{"formula": "CoMnCaBaO5", "sg": "I4/mmm", "xc": "r²SCAN", "mean density of states in a window of roughly ±0.4 eV centred on EF [states/eV per atom]": 0.215, "spin polarisation near the Fermi level [%]": -60.29, "largest local magnetic moment (spin contribution) [μB]": 3.338}
{"formula": "Tl3AlNi6Y2", "sg": "C2/m", "case": "ε_biax = +1% in the (100) plane", "xc": "vdW-DF-C09", "mean density of states in a window of roughly ±0.4 eV centred on EF [states/eV per atom]": 0.883}
{"formula": "Bi6CaSr", "sg": "Cmmm", "case": "atomic ordering with Cmmm symmetry", "xc": "GGA-PBEsol", "mean density of states in a window of roughly ±0.4 eV centred on EF [states/eV per atom]": 0.497, "energy relative to the P4/mmm ordering [meV per atom]": 0.383}
{"formula": "Zn4Ni2ScY5", "sg": "C2/m", "xc": "HSE12s", "mean density of states in a window of roughly ±0.4 eV centred on EF [states/eV per atom]": 0.546}
{"formula": "GaAuNb", "sg": "P-6m2", "xc": "HSEsol", "mean density of states in a window of roughly ±0.4 eV centred on EF [states/eV per atom]": 0.416}
{"formula": "Sr3ZrFeRuO9", "sg": "P3m1", "xc": "mBEEF", "mean density of states in a window of roughly ±0.4 eV centred on EF [states/eV per atom]": 0.191, "spin polarisation near the Fermi level [%]": -96.92, "largest local magnetic moment (spin contribution) [μB]": 1.666}
{"formula": "Pb3Si13", "sg": "R3m", "xc": "vdW-DF", "mean density of states in a window of roughly ±0.4 eV centred on EF [states/eV per atom]": 0.135}
{"formula": "Co3U", "sg": "R-3m", "case": "+4.5% biaxial strain in (0001), no Poisson relaxation", "xc": "r²SCAN", "remark": "doubtful", "mean density of states in a window of roughly ±0.4 eV centred on EF [states/eV per atom]": 1.360, "spin polarisation near the Fermi level [%]": -63.22, "largest local magnetic moment (spin contribution) [μB]": 2.322, "elastic strain energy [meV per atom]": -98.45, "mean in-plane stress (negative in compression) [GPa]": 5.782}